Compound, Space group, Theory, Result
CuYBaO3, C2/c, r2SCAN meta-GGA, ρ 5.20 g/cm³; formation energy with respect to competing phases 72 meV atom⁻¹; cohesive energy 5.74 eV per atom
HfTbNa3O5, P21/c, r2SCAN meta-GGA, volume 12.8 Å³/atom